Simulation summary

r²SCAN gives vacancy-mediated Nb diffusion in TaB2 (tantalum boride) (space group P6/mmm) (substitutional on the Ta site, paired with V_Ta) (remark: not checked against measurements; the ideal crystal is unstable in this method) an Eb(solute–vacancy), with Eb > 0 for attraction of -0.01 eV.
r²SCAN predicts that vacancy-mediated Ta diffusion in RhAl intermetallic (space group Pm-3m) (substitutional on the Rh site, paired with V_Rh) (remark: not checked against measurements) has an Eb(solute–vacancy), with Eb > 0 for attraction of 0.16 eV.
optB86b-vdW on r²SCAN geometries predicts that vacancy-mediated Mo diffusion in NbAl3 intermetallic (space group I4/mmm) (begun from Mo on an Al site and an Al vacancy, lowest pair configuration with Mo relocated to an Nb site) (remark: not checked against measurements; the host rearranges differently round the pair and the lone vacancy) has an Eb(solute–vacancy), with Eb > 0 for attraction of 0.94 eV.
RPBE on r²SCAN geometries predicts that vacancy-mediated Mn diffusion in IrAl intermetallic (space group Pm-3m) (substitutional on the Ir site, paired with V_Ir) (remark: not checked against measurements; may not be converged with the cell's size) has an Eb(solute–vacancy), with Eb > 0 for attraction of -0.18 eV.
optB86b-vdW on r²SCAN geometries gives Re migration by the vacancy mechanism in Ta2AlC (space group P63/mmc) (on Al's site, paired with a vacancy of Al) (remark: not checked against measurements) an Eb(solute–vacancy), with Eb > 0 for attraction of 0.06 eV.
r²SCAN gives vacancy-mediated Ca diffusion in Ta2N (tantalum nitride) (space group P-31m) (substitutional on the Ta site, paired with V_Ta) (remark: not checked against measurements) an Eb(solute–vacancy), with Eb > 0 for attraction of 0.24 eV.
RPBE on r²SCAN geometries gives Mo migration by the vacancy mechanism in RuAl (space group Pm-3m) (starting from Mo on Ru's site and a vacancy of Ru, whose lowest pair has Mo moved to Al's site) (remark: not checked against measurements; the host rearranges differently round the pair and the lone vacancy) an Eb(solute–vacancy), with Eb > 0 for attraction of 0.38 eV.
PBEsol on r²SCAN geometries gives vacancy-mediated Pd diffusion in NiSi2 (nickel silicide) (space group Fm-3m) (substitutional on the Si site, paired with V_Si) (remark: not checked against measurements; a lower, disordered structure isn't counted; may not be converged with the cell's size) an Eb(solute–vacancy), with Eb > 0 for attraction of -0.31 eV.
RPBE on r²SCAN geometries gives vacancy-mediated Ta diffusion in Ni2Si (nickel silicide) (space group Pnma) (substitutional on the Ni site, paired with a Ni vacancy, b < a < c setting) (remark: not checked against measurements) an Eb(solute–vacancy), with Eb > 0 for attraction of 0.23 eV.
optB86b-vdW on r²SCAN geometries gives vacancy-mediated Ir diffusion in CuAl2 intermetallic (space group I4/mcm) (begun from Ir on an Al site and an Al vacancy, lowest pair configuration with Ir relocated to an Cu site) (remark: not checked against measurements; a lower, disordered structure isn't counted; the host rearranges differently round the pair and the lone vacancy) an Eb(solute–vacancy), with Eb > 0 for attraction of 0.41 eV.
optB86b-vdW on r²SCAN geometries predicts that vacancy-mediated W diffusion in MoC (molybdenum carbide) (space group P-6m2) (substitutional on the Mo site, paired with V_Mo) (remark: not checked against measurements) has an Eb(solute–vacancy), with Eb > 0 for attraction of 0.01 eV.
PBEsol on r²SCAN geometries predicts that vacancy-mediated Ag diffusion in OsAl intermetallic (space group Pm-3m) (substitutional on the Al site, paired with V_Al) (remark: not checked against measurements; in the lowest pair an atom of Os has filled the Al vacancy and left its own site empty) has an Eb(solute–vacancy), with Eb > 0 for attraction of 0.60 eV.